Compound	Space group	Case	Method	Remark	ω$_{max}$(Γ) [cm-1]
Pt2SeS	Fmmm	-2.25% uniaxial strain along [100]	DFT-PBEsol	without LO-TO splitting	399